DFT results

- gas-phase dissociative ionization e⁻ + GeCl4(PMe3) → GeCl4⁺ + PMe3 + 2 e⁻: PBE0-D3(BJ)//ωB97X-D3(BJ) (remark: not checked against measurements) thermochemical reaction threshold ΔE(0 K) 11.68 eV
- gas-phase ion-pair formation e⁻ + ReMe → Re⁺ + CH3⁻ + e⁻: ωB97M-V//ωB97X-D3(BJ) (remark: not checked against measurements; unsure, as CCSD(T) disagrees) thermochemical reaction threshold ΔE(0 K) 9.95 eV
- reaction BeI2(g) + e⁻ → BeI(g) + I⁻(g): B2GP-PLYP-D3(BJ)//ωB97X-D3(BJ) (remark: not checked against measurements) thermochemical reaction threshold ΔE(0 K) 1.00 eV
- Ta(SH)⁻ + SH channel of dissociative attachment to Ta(SH)2 in the gas phase: B2GP-PLYP-D3(BJ)//ωB97X-D3(BJ) (remark: not checked against measurements; a ground state's spin is unsure; spin-contaminated) thermochemical reaction threshold ΔE(0 K) 3.14 eV